rev-vdW-DF2 gives the band of the O-H stretch of weakly hydrogen-bonded OH bonded to Si (one mode per cell) at the reacting site after the step O-Mo(NMe2)3* → O-MoH(NMe2)2* + MeN=CH2 (earlier: Mo(NMe2)4 binds at O-H and loses NMe2 as HNMe2) on hydroxylated α-cristobalite SiO2(101) (single silanols, 4.9 OH/nm²) (simulation cell of 1.6 nm²) (remark: the product may have lower forms) a mean bond distance of the stretching bonds of 0.999 Å.
TASK on r2SCAN geometries gives In2O3 (Ia-3) with Re on 3.12% of the In sites (9.5×10²⁰ cm⁻³) (periodic array of neutral dopants, site beside 6 O, at the undoped r2SCAN lattice, site symmetry -3, no spin-orbit coupling) (remark: not checked against measurements) an average energy of the spin-majority Re d-derived level within the conduction band, referenced to the valence-band maximum of 5.70 eV, a bottom of the majority-spin Re d level in the conduction band, above the valence band edge of 5.51 eV, a top of the rhenium d level, majority spin, in the conduction band, above the valence band edge of 5.95 eV, a percent occupancy of the majority-spin Re d resonant level in the conduction band of 0.0 % and a percentage of the majority-spin Re d level in the conduction band residing on Re of 35 %.
one-shot HSE06 on r2SCAN+rVV10 orbitals and geometries predicts that a polar o-phase (Pca21) ZrO2 (100) film with 6 layers of metal ions and vacuum on both sides (bulk polarization along c, pristine surfaces) (remark: not checked against measurements; it may have no barrier to the lower form; only metastable) has a surface energy σ (mean of both faces) of 1.4 J m⁻² and an energy with respect to the bulk monoclinic (P21/c) phase of 429.8 meV per cation.
HSE06 gives a pair made of Al substituting for Ga and Li substituting for Ga in β-Ga2O3 (charge -1, spin 1/2, on the Ga site with 4 O at a mean 1.84 Å and the Ga site with 6 O at a mean 2.00 Å, about C1 symmetry, nucleus: Ga with 6 O at 1.92 to 2.09 Å, 2.01 Å from the atom with the most spin) (remark: the isotropic part lacks core polarization) a ⁶⁹Ga isotropic hyperfine coupling of -67.8 MHz and a ⁶⁹Ga anisotropic hyperfine parameter b (A∥ = a + 2b) of -0.91 MHz.
ωB97M-V/SMD//B3LYP-D4 predicts that the aqueous cleavage of the Si-Si bond of SiH(NH2)2-SiH3 (a cluster model of silicon-rich nitride) by water (model with 3 extra explicit waters, reacting associatively in pure water) (remark: this method missed its lab check; the change with temperature is unreliable) has a Gibbs free energy barrier at 80 °C (largest rise from the reactants or any preceding minimum) of 83.8 kJ mol⁻¹, a log10(k_Eyring/s⁻¹) per bond at 80 °C in pure water of 0.5, a Gibbs free energy barrier at 160 °C (largest rise from the reactants or any preceding minimum) of 97.1 kJ mol⁻¹ and a log10(k_Eyring/s⁻¹) per bond at 160 °C in pure water of 1.2.
HSE06 (relaxed in HSE06) + transition-state theory with r2SCAN prefactors predicts that hydrogen interstitial (H_i) in amorphous In-Zn oxide with In:Zn = 5:1 (remark: a learned potential made the glass; the activation energy is too high, to judge by measurements; some of HISS's saddles weren't converged) has a standard deviation over samples of the activation energy of the defect's diffusivity at charge +1, 100 to 400 °C of 0.12 eV.
LAK with a full core hole on r2SCAN geometries predicts that an O atom (of a hydroxyl; neighbours Zn at 1.90 Å (which has 4 O), Zn at 1.95 Å (4 O), Zn at 2.03 Å (5 O); H at 1.032 Å; 1.03 Å from the defect) at interstitial H (charge +1; as a hydroxyl; nearest metals Zn at 2.3 Å, Zn at 2.4 Å, Zn at 2.5 Å, Ga at 2.6 Å and In at 2.9 Å) in amorphous InGaZnO4 (cooled at 3 K/ps) (1 eV broadening, energy scale calibrated to ZnO's measured peak) (remark: not checked against measurements; a learned potential made the glass; includes a lasting rearrangement of the glass) has an O K-edge XAS peak cross-section (1st of 4 peaks) of 1.19 Mb, an O K-edge XAS peak cross-section (peak 2 of 4) of 1.17 Mb, an O K-edge NEXAFS cross section at the 3rd of 4 maxima of 1.12 Mb and an O K-edge absorption cross section at the 4th of 4 peaks of 0.38 Mb.
r2SCAN+rVV10//rev-vdW-DF2 gives the Co(0001) surface reaction Co(acac)3* → Co(CH3C(O)CHC(CH2)O)(acac)2* + H* (acac: acetylacetonate) (remark: the same calculation in rev-vdW-DF2 missed its lab check; its magnetic state may differ from rev-vdW-DF2's; close to its periodic image, so may depend on the cell's size; the barrier may be far too high, as the path may not begin at the reactant's lowest pose; it probably has a faster way to split) an activation energy from the adsorbed reactant of 0.97 eV and an apparent activation energy relative to the gas-phase reactant of -2.44 eV.